{"compound": "Ti3HfSi4", "space_group": "Pmn21", "system": "ε_biax = -1.5% in the (001) plane", "method": "DFT-LDA", "longest Si–neighbour distance in the first coordination sphere [Å]": 2.862, "strain perpendicular to the (001) plane [%]": 0.812}
{"compound": "SnGe3Si2N8", "space_group": "Imm2", "system": "ε_biax = -1% in the (001) plane", "method": "DFT (PBEsol)", "longest Si–neighbour distance in the first coordination sphere [Å]": 1.949, "strain perpendicular to the (001) plane [%]": 0.976}
{"compound": "Si5C4Ge", "space_group": "Imm2", "system": "-3% [010] uniaxial strain", "method": "r2SCAN meta-GGA", "longest Si–neighbour distance in the first coordination sphere [Å]": 1.935, "average strain perpendicular to the loading direction [%]": 0.650}
{"compound": "W2MoSi6", "space_group": "C222", "system": "+2.4% uniaxial strain along [100]", "method": "DFT (PBE)", "longest Si–neighbour distance in the first coordination sphere [Å]": 2.739, "average strain perpendicular to the loading direction [%]": -0.431}
{"compound": "open-framework Si (Si24)", "space_group": "Cmcm", "system": "at 4 GPa", "method": "DFT (PBE)", "longest Si–neighbour distance in the first coordination sphere [Å]": 2.366, "relative volume variation [%]": -4.608}
{"compound": "VPt2Si3", "space_group": "Pmc21", "system": "-2.4% biaxial strain in the (001) plane", "method": "r2SCAN meta-GGA", "longest Si–neighbour distance in the first coordination sphere [Å]": 2.870, "strain perpendicular to the (001) plane [%]": 1.600}
{"compound": "Ti3NbC2Si2", "space_group": "Pmm2", "system": "ε_biax = -0.5% in the (010) plane", "method": "DFT (PBEsol)", "longest Si–neighbour distance in the first coordination sphere [Å]": 3.040, "strain perpendicular to the (010) plane [%]": 0.226}
{"compound": "Ni5PtGe2Si4", "space_group": "Pm", "system": "ε_biax = +3% in the (010) plane", "method": "DFT (PBEsol)", "longest Si–neighbour distance in the first coordination sphere [Å]": 2.791, "strain perpendicular to the (010) plane [%]": -4.572}
{"compound": "SnSiO4", "space_group": "Cmmm", "system": "ε_biax = -1% in the (001) plane", "method": "DFT (PBEsol)", "longest Si–neighbour distance in the first coordination sphere [Å]": 1.872, "strain perpendicular to the (001) plane [%]": 0.698}
{"compound": "Ta7WC6Si2", "space_group": "Cm", "system": "-0.8% uniaxial strain along [001]", "method": "DFT (PBE)", "longest Si–neighbour distance in the first coordination sphere [Å]": 2.601, "average strain perpendicular to the loading direction [%]": 0.277}
{"compound": "FeB-type TiSi", "space_group": "Pnma", "system": "ε_biax = +1.5% in the (001) plane", "method": "r2SCAN meta-GGA", "longest Si–neighbour distance in the first coordination sphere [Å]": 2.766, "strain perpendicular to the (001) plane [%]": -0.733}
{"compound": "W2GeSi3", "space_group": "Cm", "system": "+1% [001] uniaxial strain", "method": "r2SCAN meta-GGA", "longest Si–neighbour distance in the first coordination sphere [Å]": 2.688, "average strain perpendicular to the loading direction [%]": -0.186}
{"compound": "SiSn", "space_group": "Cm", "system": "ε_biax = +2% in the (010) plane", "method": "DFT (PBEsol)", "longest Si–neighbour distance in the first coordination sphere [Å]": 2.737, "strain perpendicular to the (010) plane [%]": -1.269}
{"compound": "SnSi5C2", "space_group": "Cm", "system": "-1.5% biaxial strain in the (001) plane", "method": "r2SCAN meta-GGA", "longest Si–neighbour distance in the first coordination sphere [Å]": 2.329, "strain perpendicular to the (001) plane [%]": 0.983}
{"compound": "ScLuSi2O7", "space_group": "C2", "system": "ε_biax = +1.5% in the (001) plane", "method": "DFT (PBEsol)", "longest Si–neighbour distance in the first coordination sphere [Å]": 1.645, "strain perpendicular to the (001) plane [%]": -1.575}
{"compound": "Mo2WSi6", "space_group": "C222", "method": "DFT (PBEsol)", "longest Si–neighbour distance in the first coordination sphere [Å]": 2.672}
{"compound": "WMoSi4", "space_group": "P2", "system": "+1.6% biaxial strain in the (010) plane", "method": "DFT (PBEsol)", "longest Si–neighbour distance in the first coordination sphere [Å]": 2.710, "strain perpendicular to the (010) plane [%]": -0.773}
{"compound": "MoWGe2Si2", "space_group": "Cm", "system": "ε_biax = -1.2% in the (010) plane", "method": "r2SCAN meta-GGA", "longest Si–neighbour distance in the first coordination sphere [Å]": 2.695, "strain perpendicular to the (010) plane [%]": 0.625}
{"compound": "NiNbSi4", "space_group": "F222", "system": "at p = 8 GPa", "method": "DFT (PBE)", "longest Si–neighbour distance in the first coordination sphere [Å]": 2.676, "relative volume variation [%]": -4.769}
{"compound": "VTiSi4", "space_group": "F222", "system": "ε_biax = -2% in the (100) plane", "method": "r2SCAN meta-GGA", "longest Si–neighbour distance in the first coordination sphere [Å]": 2.736, "strain perpendicular to the (100) plane [%]": 0.661}
{"compound": "SnSi2Ge3", "space_group": "Imm2", "method": "DFT-LDA", "longest Si–neighbour distance in the first coordination sphere [Å]": 2.410}
{"compound": "Ni3IrGe2Si2", "space_group": "Pm", "system": "ε_biax = +2% in the (001) plane", "method": "DFT (PBE)", "longest Si–neighbour distance in the first coordination sphere [Å]": 2.828, "strain perpendicular to the (001) plane [%]": -2.110}
{"compound": "SnGe2Si3N8", "space_group": "Pm", "system": "+2.4% biaxial strain in the (001) plane", "method": "DFT (PBEsol)", "longest Si–neighbour distance in the first coordination sphere [Å]": 1.829, "strain perpendicular to the (001) plane [%]": -2.350}
{"compound": "CoNiSi2", "space_group": "P21", "system": "+2% uniaxial strain along [001]", "method": "DFT (PBE)", "longest Si–neighbour distance in the first coordination sphere [Å]": 2.834, "average strain perpendicular to the loading direction [%]": -0.641}